- CO on clean monoclinic ZrO2(001), not dissociated, surface concentration 0.93E14 cm-2: HSE06-D3//r2SCAN+rVV10 (remark: the surface is metastable, as it has a lower form; a bond of the surface opens) E_ad (negative values indicate attraction to the surface) -1.48 eV
- hexagonal boron nitride, N-on-B antisite (N_B), at the measured lattice, charge +1, spin 1/2, about D3h symmetry, nucleus: N with 3 B at 1.42 to 1.46 Å, 2.89 Å from the atom with the most spin, mean of 3 alike: HSE06 smallest-magnitude principal value of the ¹⁴N hyperfine tensor -0.14 MHz, nitrogen-14 hyperfine interaction tensor eigenvalue with the middle absolute value -0.51 MHz, largest-magnitude principal value of the ¹⁴N hyperfine tensor 3.75 MHz, core contribution to A_iso(¹⁴N) -1.44 MHz
- clean, distorted cubic TaN(100) surface, N atom (bonded to 2 C and Zr, and to Ta of the surface; N-C 1.47 to 1.48 Å, N-Zr 2.33 Å, N-surface Ta 2.33 Å; one of 2 alike) of intact adsorbed Zr(NEtMe)4, areal coverage of 0.65 per square nanometer: RPBE ΔSCF on r2SCAN+rVV10 geometries (remark: its lab check passed, but had no case like this; the thin slab distorts; the surface is metastable, as it has a lower form; the slab is probably too thin, so it may be 0.4 eV off; the hole is probably overscreened in this small cell) N 1s core-level binding energy (CLBE, Fermi-level reference, aligned to one measured peak) 399.02 eV, XPS chemical shift of N 1s from the substrate component 0.57 eV
- carbon-doped oxide (SiCOH) with one CH3 per Si (amorphous Si22C22O33H66 model), reaction Si-CH3 + HBr → Si-Br + CH4 of one molecule with one Si-CH3 bond, at one 1.85 Å Si–C linkage selected for a low-energy saddle point, target Si bonded to 2 O and 2 C, leaving C to 3 H and 1 Si, with Si–C–X angles of 111°, 111° and 113°: r2SCAN+rVV10 (remark: the glass is a bond-switching model) zero-point energy correction to the pre-reaction complex energy (relative to the free gas and the empty glass) 0.05 eV, ΔE_ZPE at the TS (vs. free gas + empty glass) 0.09 eV, change in zero-point energy on reaction, from the free gas and the empty glass to the reacted glass and the free by-product 0.08 eV
- the reaction Ru(CH2CHCHCH2)(CO)3* → Ru(CH2CHCHCH)(CO)3* + H* on Ru(0001) precovered with 10.1 H per nm², 1.59 nm² cell: rev-vdW-DF2 (remark: this method missed its lab check on clean surfaces' barriers; a ligand is bound by another atom than usual; the search may have missed a lower arrangement of the layer) activation energy from the adsorbed reactant 0.60 eV
- intermediate in the aqueous cleavage of the Ge-O bond of Ge(GeH3)3-OGeH3 (a cluster model of germanium's native oxide) by HCl, 3 further explicit waters, etchant at 1 mol/L, its parts already together, associative path; at this point: adduct: ωB97M-V/SMD//B3LYP-D4 Wiberg bond index of the Ge–O bond to the leaving group 0.29, central Ge atomic charge (IAO) 0.28 e, IAO-derived partial atomic charge on the O being displaced -0.81 e, Ge-Cl WBO (newly formed bond) 0.43
- 4H-carborundum (No. 186), Mg-F pair (Mg_Si–F_i), 4H polytype, charge 0, Cs symmetry, local vibrational mode: the 2nd highest of 6, mainly a stretch of C-F: RPBE at r2SCAN's lattice (remark: may lie within the host's longitudinal optical band) harmonic wavenumber 954 cm^-1
- bare monoclinic HfO2(-111), reaction SiH3(NSi2H6) → SiH3* + NSi2H6* (dissociative adsorption), 1.31 nm² cell: r2SCAN+rVV10 (remark: so low a frequency is only rough) lower bound on the imaginary barrier frequency ω‡ 152 cm^-1
- Nb:MgZnO2 (Pmc2₁) at [Nb] = 6.6×10²⁰ cm⁻³, i.e. 3.12% of the Zn sites, ordered alloy, periodically repeated neutral dopants, lattice constants fixed at the undoped r2SCAN values, no SOC: TASK on r2SCAN geometries (remark: the same calculation in HSE06 missed its lab check) calculated E_g(doped) − E_g(undoped), taken between host-like band edges -0.042 eV
- Si(111) with a full OH monolayer on the surface Si atoms, after 2.6 nm⁻² of the OH have been replaced by Cl, in-plane supercell area: 1.15 nm2: r2SCAN+rVV10 mean QTAIM (Bader) atomic charge of added Cl bonded to 1 Si -0.77 e, average Cl–Si bond length of added Cl bonded to 1 Si 2.094 Å
- C-substituted InAlP2 (P-4m2, 6.25% of In atoms replaced, dopant density 6.8×10²⁰ cm⁻³), ordered alloy, periodic neutral dopants, undoped r2SCAN lattice parameters, site sym. m, w/o SOC: r2SCAN (remark: not checked against measurements; another form is close in energy, and other methods may prefer it) calculated mean position of the minority-spin C p level in the band gap with respect to the valence band top 1.46 eV, calculated lower edge of the minority-spin C p in-gap level relative to the valence band maximum 1.39 eV, calculated top of the minority-spin C p impurity band in the band gap, measured from the valence band maximum 1.52 eV, fractional occupation of the minority-spin C p level within the gap 0.0 %, C-projected weight of the minority-spin C p level within the bandgap 33 %
- cubic Co (cobalt metal) (No. 225), Br interstitial (Br_i), FM order, P_Br2 = 1 bar, formation of compound phases not considered: RPBE (remark: not checked against measurements; the small cell strains the interstitial, raising its energy) log₁₀ c_eq (dissolved Br atoms per host atom, T = 100 °C) -87.1, log₁₀ c_eq (dissolved Br atoms per host atom, T = 400 °C) -49.8, log₁₀ c_eq (dissolved Br atoms per host atom, T = 800 °C) -32.3
- hexagonal gallium mononitride, Mn-N pair (Mn_Ga–N_i), charge +1, spin 2, about Cs symmetry, nucleus: N with 1 N at 1.27 Å, 1 Mn at 1.83 Å and 1 Ga at 1.89 Å, part of the defect, 1.83 Å from the atom with the most spin: PBEsol on HSE06 geometries (remark: a state with opposed spins is lower; not HSE06's ground state) ¹⁴N Fermi contact hyperfine constant 2.38 MHz, ¹⁴N anisotropic hyperfine constant b (A∥ = a + 2b) 4.33 MHz, ¹⁴N quadrupole coupling constant e²qQ/h -1.55 MHz, spin-up minus spin-down electron count in the atom's Voronoi cell 0.319 electrons
- adsorbed SiH2I2 on a NiSi(111) surface terminated by nickel and silicon and already carrying 1.9 acetylacetonate ligands per square nanometer, 1.54 nm² cell, acac: acetylacetonate: r2SCAN+rVV10//rev-vdW-DF2 (remark: the same calculation in rev-vdW-DF2 missed its lab check on clean surfaces; an adsorbed state may be short-lived; the clean surface's cell may differ in width; it binds differently on the clean surface) adsorption energy difference from the bare surface (positive if weaker) 0.06 eV
- the gas-phase ligand exchange Co(CH2CHCH2)(CO)3 + SiCl4 → CoCl(CO)3 + SiCl3CH2CHCH2: r2SCAN-D4//ωB97X-D3(BJ) (remark: not checked against measurements) ΔH_rxn at 298 K 65.8 kJ/mol
- dissociation of adsorbed HCHO into adsorbed CH2 and O on Si/Ti-terminated C54 TiSi2(131) (a < b < c setting): RPBE//rev-vdW-DF2 (remark: not checked against measurements) reaction energy for separately adsorbed reactants and products -1.34 eV
- a-In–Ga–Zn–O with cation ratio In:Ga:Zn = 1:2:1, O atom (bonded to 1 In and 2 Ga; 3.17 Å from the defect) at an O vacancy (charge 0; the missing O was bonded to 1 In and 2 Ga; nearest metals Ga at 1.6 Å, Ga at 1.6 Å, In at 2.9 Å, Ga at 3.1 Å and Zn at 3.1 Å): r2SCAN (remark: not checked against measurements; a learned potential made the glass; with the core hole its sign may differ) initial-state contribution to the O 1s binding energy shift from the average over O atoms in the defect-free film -0.11 eV, change in the atom's initial-state O 1s binding energy on introducing the defect 0.05 eV
- α-aluminum(III) oxide, Ca-Ca pair (Ca_Al–Ca_Al), charge -1, spin 1/2, about C1 symmetry, nucleus: Al with 6 O at 1.82 to 1.97 Å, 1.92 Å from the atom with the most spin: DD-PBE0 on HSE06 geometries (remark: the isotropic part lacks core polarization) isotropic hyperfine parameter a for ²⁷Al -19.7 MHz, axial part b of the aluminum-27 hyperfine interaction (A∥ = A_iso + 2b) 0.55 MHz
- three-step thermal ALD of Rh on the Rh(111) surface with sequential RhH(PF3)4, O3 and H2 exposures, doses: 10 Pa for 2 s then 100 Pa for 10 s then 100 Pa for 10 s, with 5 s purges: a mean-field microkinetic model on rev-vdW-DF2 (worse than guessing on published processes) (remark: this model missed its lab check; self-limited growth; the precursor alone deposits more if its residues can form a compound; not yet steady; growth that counts as self-limited may still rise with the dose) net Rh GPC at 400 °C 0.29 atoms/nm²
- OH-terminated α-cristobalite SiO2(101) with 4.9 single Si-OH groups per nm², band of the symmetric N-C stretch of CH3 bonded to N (one mode per cell) at the reacting site after the step O-Hf(C5H5)(NMe2)2* → O-HfH(C5H5)(NMe2)* + MeN=CH2 (earlier: HfCp(NMe2)3 binds at O-H and loses NMe2 as HNMe2), slab model with a cell area of 1.6 nm²: rev-vdW-DF2 (remark: such values missed their lab check in r2SCAN+rVV10; the product may have lower forms) harmonic wavenumber 937 cm^-1
- S-doped InAlP2 (P4̅m2), 1.56% S_P, 3.4×10²⁰ cm⁻³, ordered alloy, periodically repeated neutral dopants, lattice constants fixed at the undoped r2SCAN values, no SOC: TASK on r2SCAN geometries (remark: not checked against measurements; the band edge that is followed isn't the host's outermost in this method) calculated host bandgap before doping 2.574 eV
- amorphous In-Ga-Zn oxide (In:Ga:Zn = 1:4:1), Zn atom (neighbours O at 1.93, 1.98 and 2.00 Å; H at 1.70 Å; nearest metal Ga at 2.98 Å; 1.7 Å from the defect) at an O vacancy holding one H (charge -1; as H on metal; the missing O was bonded to 2 Ga and 1 Zn; nearest metals Ga at 1.3 Å, Ga at 1.7 Å, Zn at 2.1 Å, Ga at 3.0 Å and Ga at 3.5 Å): HSE06 on r2SCAN geometries (remark: such values missed their lab check; a learned potential made the glass; metals trap two of the electrons, and in HSE06 such forms are almost never as stable as charge +1) ⁶⁷Zn quadrupolar coupling constant C_Q -14.3 MHz, η_Q 0.67
- bare Ta(110), surface Ta atom (bonded to 10 Ta, and to 2 C and O of the adsorbate; level with the adsorbate-free surface's top heavy atom) beside reacted W(CO)6 (split into C5O5W (on Ta) and CO (on Ta)), coverage 0.81 per nm²: PBEsol ΔSCF on r2SCAN+rVV10 geometries (remark: its lab check passed, but had no case like this; other products may be lower) Ta 4f7/2 core-level binding energy (CLBE, Fermi-level reference, aligned to one measured peak) 22.09 eV, XPS chemical shift of Ta 4f7/2 from the substrate component 0.52 eV
- Y2O3 (bixbyite), (111) surface, no adsorbates, reaction YCl3(CH3CN)* + CH3CN(g) → YCl3(CH3CN)2* at a top Y atom (originally bonded to 5 O), in-plane supercell area: 1.94 nm2: rev-vdW-DF2//r2SCAN+rVV10 (remark: not checked against measurements; a state may be metastable) ligand-uptake reaction energy -0.32 eV
- the gas-phase ion-pair formation e⁻ + MnCp(CO)2(PF3) → MnCp(CO)(PF3)⁻ + CO⁺ + e⁻: B2GP-PLYP-D3(BJ)//ωB97X-D3(BJ) (remark: not checked against measurements; the double hybrid and the other functionals disagree; spin-contaminated) thermodynamic threshold (T = 0 K) 16.00 eV
- the gas-phase abstraction SiH2I2 + Br → SiHI2 + HBr: ωB97M-V//ωB97X-D3(BJ) ΔH_rxn at 298 K 8.6 kJ/mol, free enthalpy of reaction Δ_rG at 100 °C and 1 bar -3.7 kJ/mol, free enthalpy of reaction Δ_rG at 200 °C and 1 bar -7.0 kJ/mol, free enthalpy of reaction Δ_rG at 300 °C and 1 bar -10.2 kJ/mol, free enthalpy of reaction Δ_rG at 400 °C and 1 bar -13.5 kJ/mol
- amorphous InGaZnO4 with a surface OH density of 6.9 nm⁻², band of the O-H stretch of hydrogen-bonded OH bonded to Ga and In (one mode per cell) at the reacting site before the step O-H* + O-AlCl2* → (O)2AlCl* + HCl (earlier: AlCl3 monomer binds at O-H and loses Cl as HCl), slab model with a cell area of 1.2 nm²: PBEsol (remark: not checked against measurements; one small patch, and a learned potential made the glass; other bonds also changed, which the equation doesn't show) IR intensity per cell from the dynamic dipole normal to the surface 13 km/mol
- γ-InSe (R3m) doped with P on 3.12% of the Se sites (5.3×10²⁰ cm⁻³), bulk layered crystal, periodic array of neutral dopants, site beside 3 In (in its layer's lower half, along z), at the undoped r2SCAN+rVV10 lattice, site symmetry 3m: r2SCAN+rVV10 (remark: not checked against measurements; another form is close in energy, and other methods may prefer it) solute lattice expansion coefficient (linear strain per solute number density) -4.34 Å3, calculated E_g(strained) − E_g(unstrained) for the dopant-induced lattice strain alone -0.104 eV
- tetragonal HfSiO4 (hafnium(IV) silicate) (No. 141), Cu incorporated on the Hf sublattice (Cu_Hf), total spin moment of 1 μB in the -2 charge state and 0 μB in the -3 charge state: DD-r2SCAN configuration coordinate displacement ΔQ for the -2/-3 transition 2.29 amu^½ Å, largest atomic displacement between the -2 and -3 charge states 0.14 Å
- amorphous indium-zinc oxide (1:1 In:Zn), O atom (bonded to 2 In and 1 Zn; 3.66 Å from the defect) at interstitial H (charge -1; as a hydroxyl; nearest metals Zn at 2.3 Å, In at 2.5 Å, Zn at 2.5 Å, Zn at 2.7 Å and In at 3.0 Å): HSE06 on r2SCAN geometries (remark: such values missed their lab check; a learned potential made the glass; it may ionize in a larger cell; metals trap two of the electrons, and in HSE06 such forms are almost never as stable as charge +1; includes a lasting rearrangement of the glass) ¹⁷O NMR quadrupolar coupling parameter C_Q 5.79 MHz
- cubic boron monoarsenide, W interstitial (W_i), neutral charge state: r2SCAN (remark: rough, as a distortion around the defect is nearly unstable) W self-force constant (same in all directions) 29.2 eV/Å²
- Sc(Me-amd)3 adsorbed on Al/Sc-terminated Al3Sc(111) precovered with 6.9 H per nm², 2.03 nm² cell, Me-amd: N,N'-dimethylacetamidinate: r2SCAN+rVV10//rev-vdW-DF2 (remark: the same calculation in rev-vdW-DF2 missed its lab check on clean surfaces; the search may have missed a lower arrangement of the layer; it binds differently on the clean surface) adsorption energy difference from the bare surface (positive if weaker) 0.73 eV